First-principles data

- Si: the Si(001) surface with 6 F added, structure 3ceef3: r2SCAN E_rel (start = 0) -3.63 eV